DFT results

harmonic transition-state theory on optB88-vdW//rev-vdW-DF2 predicts that AlH(CH3)Cl* → AlHCl* + CH3* on Al/Sc-terminated Al3Sc(111) (remark: the same calculation in rev-vdW-DF2 missed its lab check on barriers) has a decadic logarithm of the forward rate coefficient in s⁻¹ at 200 °C of 4.8, a decadic logarithm of the forward rate coefficient in s⁻¹ at 300 °C of 6.1, a decadic logarithm of the forward rate coefficient in s⁻¹ at 400 °C of 7.1, a log10(k_rev/s⁻¹) at 300 °C, per site at unit coverages of 7.6 and a reactive sticking coefficient at 300 °C (log10) of 0.0.
harmonic transition-state theory on r²SCAN+rVV10//rev-vdW-DF2 predicts that the step MoF6* + H* → MoF5* + HF* on Mo5Si3(110) with Si termination (remark: the same calculation in rev-vdW-DF2 missed its lab check on barriers; a much lower path may exist; DFT didn't follow the whole path) has a log10(kf/s⁻¹) at 200 °C, per site at unit coverages of -9.2, a log10(kf/s⁻¹) at 300 °C, per site at unit coverages of -5.4, a log10(kf/s⁻¹) at 400 °C, per site at unit coverages of -2.7 and a log10(k_rev/s⁻¹) at 300 °C, per site at unit coverages of -1.1.
harmonic transition-state theory on optB88-vdW//rev-vdW-DF2 gives the reaction Mo(PF2)(PF3)* → Mo(PF3)* + PF2* on Mo(110) (remark: the same calculation in rev-vdW-DF2 missed its lab check on barriers) a decadic logarithm of the forward rate coefficient in s⁻¹ at 200 °C of 10.5, a decadic logarithm of the forward rate coefficient in s⁻¹ at 300 °C of 10.9, a decadic logarithm of the forward rate coefficient in s⁻¹ at 400 °C of 11.2 and a log10(k_rev/s⁻¹) at 300 °C, per site at unit coverages of 11.2.
harmonic transition-state theory on optB88-vdW//rev-vdW-DF2 predicts that the surface reaction COOH_ads → CO_ads + OH_ads over Ru(10-11) (remark: the same calculation in rev-vdW-DF2 missed its lab check on barriers) has a decadic logarithm of the forward rate coefficient in s⁻¹ at 200 °C of 9.3, a decadic logarithm of the forward rate coefficient in s⁻¹ at 300 °C of 10.1, a decadic logarithm of the forward rate coefficient in s⁻¹ at 400 °C of 10.8 and a log10(k_rev/s⁻¹) at 300 °C, per site at unit coverages of 0.1.